Simulation summary

Ga2ZnPtBa (I-4m2) by HSE06 => electronic density of states near the Fermi level (within about 0.2 eV) 0.357 states/eV per atom